Task: estimate the transition-state theory on ωB97M-V//r2SCAN+rVV10 result for the reaction O-H* + Hf(MeCp)2Me(OMe) → O-Hf(MeCp)2Me* + MeOH (Hf(MeCp)2Me(OMe) = methoxo(methyl)bis(methylcyclopentadienyl)hafnium) at a full inhibitor layer of acetylacetone (enol) (bound by Hacac + OH* → C5H7O2* + H2O; 3.3 per nm²) on a-HfO2 slab with 6.7 surface OH per nm² (cell footprint 1.19 nm², gas pressure set to 10 Pa) (remark: not checked against measurements; a higher saddle may lie on the way; a lower path may exist; a spectator ligand has slipped on or left its metal; a surface atom is drawn up, over an unknown barrier; an unconfirmed saddle; one patch of a glass that a learned potential made; with estimated vibrations).
Answer: base-10 logarithm of the per-site net rate in s⁻¹ at 150 °C, assuming no competing reactions -37.3, base-10 logarithm of the per-site net rate in s⁻¹ at 250 °C, assuming no competing reactions -30.9 and base-10 logarithm of the per-site net rate in s⁻¹ at 350 °C, assuming no competing reactions -26.6

Task: estimate the transition-state theory on rev-vdW-DF2//r2SCAN+rVV10 result for the reaction Hf(MeCp)2Me(OMe) → Hf(MeCp)2(OMe)* + Me* (Hf(MeCp)2Me(OMe) = methoxo(methyl)bis(methylcyclopentadienyl)hafnium) at a full inhibitor layer of acetylacetone (enol) (bound by Hacac → C5H7O2* + ½ H2; 2.7 per nm²), less one molecule per cell, on clean (110) surface of tungsten (cell footprint 1.48 nm², gas pressure set to 10 Pa) (remark: not checked against measurements; no saddle was found; the product can fall back, so it assumes a further step that takes 1 s; the products lie above the transition state; with estimated vibrations).
Answer: base-10 logarithm of the per-site net rate in s⁻¹ at 150 °C, assuming no competing reactions -14.7, base-10 logarithm of the per-site net rate in s⁻¹ at 250 °C, assuming no competing reactions -14.7 and base-10 logarithm of the per-site net rate in s⁻¹ at 350 °C, assuming no competing reactions -15.1

Q: What does transition-state theory on rev-vdW-DF2//r2SCAN+rVV10 give for the reaction O-H* + Hf(NMe2)4 → O-Hf(NMe2)3* + HNMe2 (Hf(NMe2)4 = tetrakis(dimethylamido)hafnium) at a full inhibitor layer of methanesulfonic acid (bound by MeSO3H + OH* → CH3SO3* + H2O; 3.4 per nm²) on a-SiO2 slab with 4.1 surface OH per nm² (cell footprint 1.45 nm², gas pressure set to 10 Pa) (remark: not checked against measurements; from a constrained structure, not a true saddle; one patch of a glass that a learned potential made; the slab has a lower form; with estimated vibrations)?
A: The base-10 logarithm of the per-site net rate in s⁻¹ at 150 °C, assuming no competing reactions is -19.0, the base-10 logarithm of the per-site net rate in s⁻¹ at 250 °C, assuming no competing reactions is -16.4 and the base-10 logarithm of the per-site net rate in s⁻¹ at 350 °C, assuming no competing reactions is -14.6.

Task: estimate the transition-state theory on rev-vdW-DF2//r2SCAN+rVV10 result for the reaction O-H* + Hf(NMe2)4 → O-Hf(NMe2)3* + HNMe2 (Hf(NMe2)4 = tetrakis(dimethylamido)hafnium) at a full inhibitor layer of (dimethylamino)trimethylsilane (bound by SiMe3(NMe2) + H* → SiC3H9* + C2H7N; 2.0 per nm²), less one molecule per cell, on OH- and NH-terminated β-Si3N4(0001) (6.0 OH/nm², 6.0 NH/nm²) (cell footprint 1.50 nm², gas pressure set to 10 Pa) (remark: not checked against measurements; from a constrained structure, not a true saddle; the slab has a lower form; with estimated vibrations).
Answer: base-10 logarithm of the per-site net rate in s⁻¹ at 150 °C, assuming no competing reactions 4.1, base-10 logarithm of the per-site net rate in s⁻¹ at 250 °C, assuming no competing reactions 4.1 and base-10 logarithm of the per-site net rate in s⁻¹ at 350 °C, assuming no competing reactions 4.0

Task: estimate the transition-state theory on rev-vdW-DF2//r2SCAN+rVV10 result for the reaction O-[C4H12NSi]* + MoO2Cl2 → O-MoOCl2(O[C4H12NSi])* at a full inhibitor layer of bis(dimethylamino)dimethylsilane (bound by SiMe2(NMe2)2 + H* → SiC4H12N* + C2H7N; 1.8 per nm²), less one molecule per cell, on a-Al2O3 slab with 7.2 surface OH per nm² (cell footprint 1.11 nm², gas pressure set to 10 Pa) (remark: not checked against measurements; an unconfirmed saddle; one patch of a glass that a learned potential made; other bonds change too; the product can fall back, so it assumes a further step that takes 1 s; the slab has a lower form; with estimated vibrations).
Answer: base-10 logarithm of the per-site net rate in s⁻¹ at 250 °C, assuming no competing reactions -5.4, base-10 logarithm of the per-site net rate in s⁻¹ at 400 °C, assuming no competing reactions -7.3 and base-10 logarithm of the per-site net rate in s⁻¹ at 550 °C, assuming no competing reactions -8.5

Q: What does transition-state theory on r2SCAN+rVV10 give for the reaction [CH3O]* + Mo(NtBu)2(NMe2)2 → NMe2* + [CH3O]Mo(NtBu)2(NMe2) (Mo(NtBu)2(NMe2)2 = bis(tert-butylimido)bis(dimethylamido)molybdenum) at a full inhibitor layer of trimethoxy(propyl)silane (bound by Si(nPr)(OMe)3 → SiC5H13O2* + CH3O*; 1.7 per nm²), less one molecule per cell, on pristine TiN(100) (cell footprint 1.78 nm², gas pressure set to 10 Pa) (remark: not checked against measurements; from a constrained structure, not a true saddle; in the adsorbed product the ligand only bridges to the surface; the constraint may raise the top; the products lie above the transition state; the separated products may be too high; with estimated vibrations)?
A: The base-10 logarithm of the per-site net rate in s⁻¹ at 150 °C, assuming no competing reactions is -7.0, the base-10 logarithm of the per-site net rate in s⁻¹ at 250 °C, assuming no competing reactions is -7.1 and the base-10 logarithm of the per-site net rate in s⁻¹ at 350 °C, assuming no competing reactions is -7.1.

Task: estimate the transition-state theory on rev-vdW-DF2//r2SCAN+rVV10 result for the reaction AlMe3 → AlMe2* + Me* (AlMe3 = trimethylaluminium) at a full inhibitor layer of (dimethylamino)trimethylsilane (bound by SiMe3(NMe2) → SiC5H14N* + ½ H2; 1.9 per nm²), less one molecule per cell, on clean (0001) surface of ruthenium (cell footprint 1.57 nm², gas pressure set to 10 Pa) (remark: not checked against measurements; from a constrained structure, not a true saddle; the product can fall back, so it assumes a further step that takes 1 s; with estimated vibrations).
Answer: base-10 logarithm of the per-site net rate in s⁻¹ at 150 °C, assuming no competing reactions 4.1, base-10 logarithm of the per-site net rate in s⁻¹ at 250 °C, assuming no competing reactions 3.4 and base-10 logarithm of the per-site net rate in s⁻¹ at 350 °C, assuming no competing reactions 1.5

Q: What does transition-state theory on rev-vdW-DF2//r2SCAN+rVV10 give for the reaction [C6H5S]* + HfCl4 → Cl* + [C6H5S]HfCl3 at a full inhibitor layer of benzenethiol (bound by PhSH → C6H5S* + ½ H2; 5.4 per nm²) on clean (111) surface of copper (cell footprint 1.48 nm², gas pressure set to 10 Pa) (remark: not checked against measurements; a higher saddle may lie on the way; an inhibitor lifts off the surface, over an unknown barrier; from a constrained structure, not a true saddle; with estimated vibrations)?
A: The base-10 logarithm of the per-site net rate in s⁻¹ at 150 °C, assuming no competing reactions is -8.6, the base-10 logarithm of the per-site net rate in s⁻¹ at 250 °C, assuming no competing reactions is -7.0 and the base-10 logarithm of the per-site net rate in s⁻¹ at 350 °C, assuming no competing reactions is -5.8.